Simulation summary

Ac$_2$GeCl$_2$ in P$\bar{3}$m1 by HSE06 hybrid DFT → calculated band gap 1.0 eV
bismuth tantalate in P$\bar{1}$ by r2SCAN meta-GGA → net magnetic moment 0.0 μB per atom
PdAg4Zn4In in P4mm by r2SCAN meta-GGA → formation energy -0.1 eV per atom
B2 TlCa by r2SCAN, from the optical spectrum → plasma energy of the free electrons 6.68 eV
NiSr$_2$LiN$_2$ in Pmmm by r2SCAN meta-GGA → volume 17 Å³ per atom
In$_3$Ti in I4/mmm by r2SCAN meta-GGA → net magnetic moment 0.0 μB per atom
RhKTe$_2$ in P$\bar{3}$m1, element: Te by r2SCAN+rVV10, harmonic → root-mean-square displacement of Te along one axis at 298 K by r2SCAN with dispersion forces 0.082 Å
LiMgPdSn in F-43m by r2SCAN meta-GGA → formation energy -0.6 eV per atom
Sc$_4$TbS$_5$ in R$\bar{3}$m by isotropic Eliashberg theory in r2SCAN → superconducting temperature by isotropic Eliashberg theory 0.8 K
SnSiO$_4$ in I4$_1$/amd by HSE06 hybrid DFT → formation energy -2.1 eV per atom
MgK$_2$H$_2$F$_2$ in I4/mmm by r2SCAN+rVV10 → net magnetic moment 0.0 μB per atom
InNiY in P$\bar{6}$2m by r2SCAN meta-GGA → width of the hyperbolic range of photon energy 0.00 eV, plasmonic quality −ε1/ε2 at 633 nm 0.00, mean ε2 of the transitions between bands from 800 to 2500 nm 27.2
Sr3Ga2Ge4O14 in P321 by r2SCAN meta-GGA → electronic permittivity 3.32, lowest optical vibration at Γ 72 cm⁻¹, highest vibration at Γ, with the longitudinal shift 848 cm⁻¹, mean frequency of the polar vibrations 141 cm⁻¹
Au$_2$NaK$_3$As$_2$ in P2$_1$/m, gap: HSE06, wavelength: 1550, thickness: 500 by r2SCAN+rVV10 with independent particles and HSE06's gap, at long wavelengths → long-wave refractive index by independent particles 2.83, long-wave birefringence by independent particles 0.796
NbRbO$_2$Cl$_2$ in P2$_1$/m, gap: HSE06, wavelength: 589, thickness: 500 by r2SCAN+rVV10 with independent particles and HSE06's gap, where absorption reaches 1 per μm (remark: by direct transitions alone, 0.16 eV above the indirect gap) → photon energy at which absorption reaches 1 per μm 3.76 eV
La4OTe4 in P-43m by r2SCAN+rVV10 → volume 30 Å³ per atom